Computed values

According to r2SCAN, PtIr4Mn7 (P-4m2) has a ΔE_f of -0.45 eV atom⁻¹.
At the r2SCAN+rVV10 level, Ge2SiS6 (Pna2_1) shows a ΔE_f of -0.49 eV atom⁻¹.
At the r2SCAN+U level, Cu5O4 (C2/m) shows a ΔE_f of -0.66 eV atom⁻¹.
At the HSE06 level, WMnMg2N4 (Pmn2_1) shows a ΔE_f of -0.79 eV atom⁻¹.